Calculated properties

A (110)-oriented surface of HfPdCu (I4mm) (9.5 Å film) was studied in DFT-r2SCAN, where its D(E) averaged from about 0.2 eV below to about 0.2 eV above E_F equals 0.455 states/eV per atom.
Within DFT-PBEsol, the (110) surface of Zr2TaFe (P4mm) (6.6 Å film) is found to have a D(E) averaged from about 0.2 eV below to about 0.2 eV above E_F of 1.056 states/eV per atom and a largest local magnetic moment (spin contribution) of 0.000 μ_B.
Within WC, the (010) surface of Sr2Ga2Al (C2/m) (4.6 Å film) (remark: doubtful) is found to have a D(E) averaged from about 0.2 eV below to about 0.2 eV above E_F of 0.572 states/eV per atom.
A (110) thin film of RhNiAl2 (about 12 Å thick, with Ga for the outermost Al) was studied in DFT-HSE06, where its D(E) averaged from about 0.2 eV below to about 0.2 eV above E_F equals 0.370 states/eV per atom.